Calculated properties

r²SCAN-L predicts that PtGe2 [Pnnm] has an energy of formation of -0.28 eV per atom.